Computed values

dangling bond on a silicon atom with two Si and one O nearest neighbors, in the vicinity of the interface of the Si(001)/SiO₂/HfO₂ stack, 0.5 Å into the Si from interface 4, the lower (001) face of Si against SiO2, total charge 0, reaction: Si-H + HCl → Si-Cl + H2; r²SCAN+rVV10 + transition-state theory with a kT/h prefactor (remark: one path at one site in one model; not checked against measurements); log10 of the forward rate constant (s⁻¹) from the ZPE-corrected barrier at 125 °C 2.0; log10 of the forward rate constant (s⁻¹) from the ZPE-corrected barrier at 400 °C 6.7; base-10 logarithm of the reverse rate constant (s⁻¹) including zero-point energy at 125 °C -2.3; base-10 logarithm of the reverse rate constant (s⁻¹) including zero-point energy at 400 °C 4.2
a Ga dangling bond (backed by three N) near the interface of SiO2 on the polar faces of Al0.25Ga0.75N, 0.6 Å into the Al0.25Ga0.75N from interface 1, the metal face, (0001), of Al0.25Ga0.75N against SiO2, total charge 0, reaction: Ga• + H2O → Ga-OH + H; RPBE + transition-state theory with a kT/h prefactor (remark: one path at one site in one model; the released atom ends up bonded, not free; may include a change elsewhere in the stack; the reactants have a lower arrangement; not checked against measurements); log10 of the forward rate constant (s⁻¹) from the ZPE-corrected barrier at 125 °C -2.9; log10 of the forward rate constant (s⁻¹) from the ZPE-corrected barrier at 400 °C 3.8